{"formula": "(021)-oriented Pt3Ba2Ge5 surface", "sg": "Ibam", "xc": "r²SCAN", "workfunction [eV]": 3.6}
{"formula": "(001)-oriented Mo4Sc3 surface", "sg": "I4/mmm", "xc": "r²SCAN", "workfunction [eV]": 3.0}